DFT results

[r2SCAN with half a core hole] amorphous InGaZnO4 of low density (5.24 g/cm³), O atom (neighbours Ga at 1.89 Å (which has 4 O), Ga at 2.00 Å (3 O), In at 2.16 Å (5 O); 2.86 Å from the defect) at an O vacancy (charge 0; the missing O was bonded to 1 Ga and 2 Zn; nearest metals Ga at 1.4 Å, Zn at 1.6 Å, Zn at 2.4 Å, Zn at 3.2 Å and In at 3.5 Å) (remark: such values missed their lab check; a learned potential made the glass): change in oxygen K-edge X-ray absorption onset energy from that of the same atom without the defect = -0.82 eV, shift in the center of gravity of the O K-edge absorption relative to the same atom without the defect = -0.20 eV